DFT results

scacchite (MnCl2), ultrathin sheet, N = 3 layers by DFT-PBEsol (remark: not the ground state) => E_vac − E_CBM 4.40 eV